* Pb2Sn2HgSe5 in Cm: rev-vdW-DF2 cell volume per atom 29.2 Å^3/atom
* Pd2Ba in P6/mmm, #191: PET-OMat-S (machine-learned potential) cell volume per atom 27.0 Å^3/atom
* SnSiO4 in Cmmm, #65, ε_biax = -4.5% in the (001) plane: SevenNet-l3i5 (machine-learned potential) cell volume per atom 9.6 Å^3/atom
* MgZn4S3Se2 in R3m, +3.6% uniaxial strain along [1-100]: DFT-PBEsol cell volume per atom 21.4 Å^3/atom
* TiInAlZnO6 in R3, #146: MACE-MPA-0 (machine-learned potential) cell volume per atom 10.9 Å^3/atom
* Be2Cd2S3Se in R3m, #160: MACE-MPA-0 (machine-learned potential) cell volume per atom 20.9 Å^3/atom
* Al2In2CaBaTe8 in P422, #89, ε_biax = -3% in the (001) plane: DFT-PBEsol cell volume per atom 32.3 Å^3/atom
* ZnY4Ge3 in P4/mmm, #123: BLYP cell volume per atom 23.9 Å^3/atom
* AgMgTi4Zr6 in I4/mmm, #139: DFT-r2SCAN cell volume per atom 20.6 Å^3/atom
* Ba2NaSbO in P4/mmm, #123: SCAN cell volume per atom 28.6 Å^3/atom
* MoWN2 in P3m1, #156: HISS+SOC cell volume per atom 11.4 Å^3/atom
* AlV5 in Cmmm, #65, under 5 GPa pressure: DFT-PBEsol cell volume per atom 12.9 Å^3/atom